Simulation summary

Calculations on hexagonal tantalum gallium carbide (Ta4GaC3) in P63/mmc with r²SCAN yield a ⟨q_Bader⟩(Ta) of 1.66 e, a ⟨q_Bader⟩(Ga) of -0.67 e and a ⟨q_Bader⟩(C) of -2.00 e.